{"formula": "Na6CdGe2", "sg": "C2/m", "xc": "HSE", "electronic density of states near the Fermi level (within about 0.4 eV) [states/eV per atom]": 0.095}
{"formula": "PdSnS4", "sg": "#12", "case": "neutral S-on-Sn antisite (S_Sn), supercell of 36 atoms", "xc": "DD-PBE0", "computed largest spacing between adjacent energy levels near the Fermi level [eV]": 0.925, "computed HOMO-LUMO gap [eV]": 0.925}
{"formula": "Pt3In(0001) slab", "sg": "#194", "case": "11.5 Å thick", "measured": "bulk Pt3In (Cu3Au type, Pm-3m): band gap = 0 eV (a metal, no gap)", "xc": "r2SCAN+rVV10", "computed E_gap [eV]": 0.00}
{"formula": "SnSi4Ge4C", "sg": "#1", "xc": "HSE", "volume [Å3/atom]": 19.9}
{"formula": "ZrS3", "sg": "P21/m", "case": "Sn substituting for Zr, 1 in 8", "xc": "DFT-LDA", "remark": "doubtful: it includes the strain energy of another functional's geometry", "ΔE_sub [eV]": 5.08}
{"formula": "Pb3CdSnTe5", "sg": "#8", "xc": "vdW-DF2", "remark": "doubtful: it includes the strain energy of another functional's geometry", "formation energy per atom [eV atom⁻¹]": -0.32}
{"formula": "Sr2OPo", "sg": "P4/nmm", "case": "neutral Sr vacancy (10-fold site), 32-atom cell", "xc": "MVS", "computed largest spacing between adjacent energy levels near the Fermi level [eV]": 1.272, "computed HOMO-LUMO gap [eV]": 1.064}
{"formula": "Nb3Mo5", "sg": "#229", "case": "Zr on the Nb site (Zr_Nb), site fraction 1/12", "xc": "HSE", "electronic density of states near the Fermi level (within about 0.4 eV) [states/eV per atom]": 0.494}